DFT results

DFT (r2SCAN) predicts that the (20-21) surface of Ti2Si in P-62m has a surface energy of 2.3 J/m^2.